First-principles data

Within BLYP, W<sub>V</sub> in C<sub>2</sub>MoTa<sub>2</sub>V [P3m1] (1 in 4) is found to have a mean density of states in a window of roughly ±0.4 eV centred on E<sub>F</sub> of 0.435 states/eV per atom. A (100) film of HfAgZn (about 8 Å thick (on the ordered crystal's own axes)) was studied in HSE, where its electron work function equals 3.75 eV. BaCu<sub>2</sub>O<sub>8</sub>Sr [P1] was studied in HSE, where its atomic volume equals 13.9 Å³/atom. V<sub>Se</sub> (q = 0) (site 2 of 2) in SSeZn<sub>2</sub> [Pmc2<sub>1</sub>] (32-atom cell, from the pure elements) was studied in r²SCAN, where its formation energy equals 3.60 eV. Al<sub>2</sub>IrRu<sub>3</sub>Ta<sub>2</sub> [P4mm] was studied in GGA-PBEsol, where its bulk modulus K equals 249 GPa. Ag<sub>4</sub>LiPdPt<sub>10</sub> [Cmmm] was studied in r²SCAN, where its formation enthalpy equals -0.12 eV per atom. A sheet of MnBr2 [P63mc] (1 layer) was studied in rev-vdW-DF2, where its maximum local spin moment equals 4.406 μ_B, its MAE per atom (> 0 for easy axis) equals 0.015 meV/atom, its areal magnetocrystalline anisotropy energy density of the film (easy axis positive) equals 0.058 mJ/m² and its orbital magnetic moment of the most magnetic element equals 0.011 μ_B. Within r²SCAN, SnGeSi2O8 [P1] (remark: doubtful) is found to have a hole effective mass (harmonic mean over directions) of 4.460 m₀.